First-principles data

DFT-r2SCAN predicts that tetragonal Rh2AgGa2 (P4/mbm) has an average volume per atom of 14.8 Å^3/atom.
DFT-PBEsol gives InPd2SnBi (C2/m) an average volume per atom of 22.1 Å^3/atom.
PET-OMat-S (machine-learned potential) gives triclinic BaAs2Te2Se6 (P-1) an average volume per atom of 33.3 Å^3/atom.
SevenNet-0 (machine-learned potential) gives Mg2PbSe2Te (Cmc21) an average volume per atom of 32.7 Å^3/atom.
DFT-r2SCAN gives hexagonal MoRu2 (P63/mmc) an average volume per atom of 14.2 Å^3/atom.
DFT-PBEsol predicts that monoclinic Sc6Sb5Te (C2/m) has an average volume per atom of 24.4 Å^3/atom.
DFT-r2SCAN gives Ti2Te3 (C2/m) an average volume per atom of 25.5 Å^3/atom.
DFT-PBEsol predicts that tetragonal ordered Sn0.125Ge0.625Si0.25 (I-4) has an average volume per atom of 23.4 Å^3/atom.
MACE-MPA-0 (machine-learned potential) predicts that rhombohedral KRbSn2S3 (R-3m) has an average volume per atom of 36.8 Å^3/atom.
DFT-r2SCAN predicts that monoclinic Mo2WAl3O12 (C2/m) has an average volume per atom of 10.0 Å^3/atom.
PET-OMat-S (machine-learned potential) gives orthorhombic CrNiMo2B2 (Pnc2) an average volume per atom of 10.7 Å^3/atom.
DFT-PBEsol gives tetragonal Y2Sc2Ge2N (I4/mmm) an average volume per atom of 19.4 Å^3/atom.